r2SCAN+rVV10 predicts that N-site Se (next to 4 Nb and 2 Zr) in C1 N1 Nb1 Zr1 (Pmm2) (1 out of 8) has a substitution energy of 3.13 eV.